Simulation summary

Q: What does r2SCAN give for F6 Pb1 Rh1 Tl1 (P-31c)?
A: The calculated direct gap E<sub>g</sub>,dir with spin-orbit coupling included is 2.18 eV.

Task: estimate the r2SCAN result for Al8 Cu3 La3 (Immm).
Answer: energy width ΔE of the hyperbolic window 0.00 eV and mean ε2 over 800–2500 nm (interband only, no Drude term) 37

Task: estimate the r²SCAN+rVV10 result for La1 Se3 Zr1 (Cmcm).
Answer: interband ε<sub>2</sub> at 0.5 eV 2.9, interband ε<sub>2</sub> at 0.75 eV 4.7, interband ε<sub>2</sub> at 1 eV 4.9, interband ε<sub>2</sub> at 1.25 eV 6.1, interband ε<sub>2</sub> at 1.5 eV 7.0 and interband ε<sub>2</sub> at 2 eV 2.3

Q: What does r²SCAN+SOC give for Cl5 Cu1 Fe1 K1 (C2/c)?
A: The Cu orbital moment for magnetization along [0.22 0 1] is 0.020 μB, the Fe orbital moment for magnetization along [0.22 0 1] is 0.053 μB, the m<sub>orb</sub>(Cu) for M ∥ b is 0.028 μB and the m<sub>orb</sub>(Fe) for M ∥ b is 0.044 μB.